First-principles data

formula; method; d_min (film–substrate) [Å]
Cmmm Ta5B6(010) on a Pm-3m NbRh3(110) substrate; r2SCAN+rVV10; 1.87